- bare Cu(111), reaction C2H3O2* → C2H3O* + O* at a full inhibitor layer of acetic acid (bound by AcOH → C2H3O2* + ½ H2; 6.7 per nm²), 1.48 nm² cell: r²SCAN+rVV10 atoms-in-molecules (AIM) charge of the reacting Cu atom at the transition state 0.22 e, atoms-in-molecules (AIM) charge of the reacting C atom at the transition state 0.90 e, atoms-in-molecules (AIM) charge of the reacting O atom at the transition state -0.98 e